Q: What does r2SCAN meta-GGA give for TiIrIn (C2/m)?
A: The mean Bader basin volume (Ti) is 9.6 Å³, the mean Bader basin volume (Ir) is 26.1 Å³ and the mean Bader basin volume (In) is 20.8 Å³.